Simulation summary

Calculations on a (111) slab of RuIn2 intermetallic [Fddd, No. 70] with r²SCAN yield a work function of 4.32 eV.
With r²SCAN, we obtain for a (30-32) slab of TaRhGa intermetallic [P-62m, No. 189] a work function of 4.47 eV.
With r²SCAN, we obtain for a (10-12) slab of Zr9C4O2 [P-3c1, No. 165] a work function of 3.02 eV.
Calculations on a (0001) slab of CrTi3Se8 (chromium titanium selenide) [R-3m, No. 166] with r2SCAN+rVV10 yield a work function of 5.95 eV.
With r2SCAN+rVV10, we obtain for a (11-20) slab of EuZn5 intermetallic [P6/mmm, No. 191] a work function of 3.74 eV.
With r²SCAN, we obtain for the (112) surface of Pd5PbP [P4/mmm] a work function of 4.61 eV.
Calculations on a (321) slab of Ti2Al intermetallic [I4/mcm, No. 140] with r²SCAN yield a work function of 3.80 eV.
With r²SCAN, we obtain for the (411) surface of CoPd8 [I4/mmm] a work function of 4.91 eV.
With r2SCAN+rVV10, we obtain for a (100) slab of AsTe [Fm-3m, No. 225] a work function of 4.42 eV.
With GGA-PBEsol, we obtain for a (100) slab of rock-salt scandium arsenide [Fm-3m, No. 225] a work function of 4.39 eV.
With r²SCAN, we obtain for a (102) slab of FeB-type manganese monoboride [Pnma, No. 62] a work function of 4.60 eV.
With r²SCAN, we obtain for a (012) slab of ordered Li2Mg0.5Hg0.5 [P21/m, No. 11] a work function of 3.17 eV.